- BaIn2Se4 (Fddd), interstitial H: HSE06 (1+/1−) charge transition level above the VBM 1.82 eV, (1+/1−) charge transition level below the CBM 0.85 eV
- Ag2CdSnSe2S2 (Fmm2), Sb on Sn's site: r2SCAN+rVV10 with HSE06 band edges ZPL (h⁺ capture at q = 0) 0.66 eV, relaxation energy for hole capture in charge state 0 0.26 eV, mean phonon energy Eph for capture of a hole by the 0 charge state 26 meV, lower bound on the HR factor for hole capture at charge 0 9.8, classical barrier height Eb for nonradiative h⁺ capture at q = 0 0.16 eV, PL peak position for radiative hole capture by the 0 charge state 0.41 eV
- B-O5Ta2, Au at the Ta position: HSE06 ZPL energy for electron capture by the -1 charge state 2.63 eV, Franck–Condon relaxation energy on electron trapping by the -1 charge state 1.16 eV, mean phonon energy ħω for electron capture at q = -1 73 meV, HR factor S, lower limit (e⁻ capture, charge state -1) 15.8, classical barrier height Eb for radiationless electron capture at defect charge -1 0.46 eV, luminescence peak if a centre of charge -1 captures an electron radiatively 1.47 eV
- anti-Ruddlesden–Popper Bi2Ca4O, O vacancy defect: r2SCAN+rVV10 with HSE06 band edges (remark: further charges may be stable) emission FWHM at room temperature for hole capture in charge state 0 0.28 eV
- trigonal Sr2CaO3 (strontium calcium oxide) (P-3m1, No. 164), Cl at the O position, 2d site at (1/3, 2/3, 0.85): r2SCAN with HSE06 band edges (1+/0) charge transition level above the VBM 4.84 eV, donor ionization energy (1+/0) 0.03 eV
- Hf2ZrPt4Sb4 (I-42m), C on Sb's site, site 4e at 0 0 0.27, in the growth that favours it most: r2SCAN with HSE06 band edges formation energy at the VBM for charge state +1 5.64 eV, formation energy at the VBM for charge state 0 6.04 eV, formation energy at the VBM for charge state -1 6.70 eV
- K6Na3GaSb4 (P63/mmc), interstitial Sb, in the growth that favours it most: r2SCAN+rVV10 with HSE06 band edges formation energy at the VBM for charge state +1 0.84 eV, formation energy at the VBM for charge state 0 0.86 eV, formation energy at the VBM for charge state -2 3.10 eV
- rhombohedral ordered Ga0.25Al1.75O3 (R-3, No. 148), Mg at the Al position, crystallographic site 18f, atomic coordinates (0.0, 0.5, 0.15): r2SCAN with HSE06 band edges (remark: further charges may be stable) ZPL energy for electron capture by the 0 charge state 5.82 eV, Franck–Condon relaxation energy on electron trapping by the 0 charge state 1.39 eV, mean phonon energy ħω for electron capture at q = 0 74 meV, HR factor S, lower limit (e⁻ capture, charge state 0) 18.9, classical barrier height Eb for radiationless electron capture at defect charge 0 3.52 eV, luminescence peak if a centre of charge 0 captures an electron radiatively 4.43 eV
- CuAu-I ordered In0.5Ga0.5As (P-4m2, No. 115), Ga vacancy defect, ordered alloy: r²SCAN (remark: v_Ga can rearrange into a lower defect) (1−/2−) charge transition level above the VBM 0.25 eV, (2−/3−) charge transition level above the VBM 0.41 eV
- ZnSn2O5 (Cmcm), Zn vacancy: r2SCAN with HSE06 band edges (remark: further charges may be stable) ZPL energy for electron capture by the -1 charge state 0.99 eV, Franck–Condon relaxation energy on electron trapping by the -1 charge state 0.96 eV, mean phonon energy ħω for electron capture at q = -1 56 meV, HR factor S, lower limit (e⁻ capture, charge state -1) 17.1, classical barrier height Eb for radiationless electron capture at defect charge -1 0.00 eV
- orthorhombic ordered Cd0.2Zn0.8Te0.8S0.2 (Imm2, No. 44), neutral Te vacancy defect, tellurium-rich environment, lattice site 4d at (x, y, z) = (0, 0.1, 0.3): r2SCAN+rVV10 defect formation energy 3.1 eV
- cubic Ba2O6SeSr (Fm-3m, No. 225), vanadium at the Sr position: HSE06 (remark: further charges may be stable) (3+/1+) charge transition level above the VBM 2.88 eV, (3+/1+) charge transition level below the CBM 1.68 eV, (1+/1−) charge transition level above the VBM 3.10 eV, (1+/1−) charge transition level below the CBM 1.46 eV, (1−/3−) charge transition level above the VBM 3.12 eV, (1−/3−) charge transition level below the CBM 1.45 eV